| formula | symmetry | functional | result |
|---|---|---|---|
| Au3Ge5P6 | I-43m | r2SCAN+rVV10 | shear modulus 44 GPa; Young's modulus 112 GPa |
| monoclinic Hf$_{2}$N$_{3}$Nb$_{3}$O$_{9}$Ti | P2$_{1}$ | HSE06 | volume 11 Å³ per atom |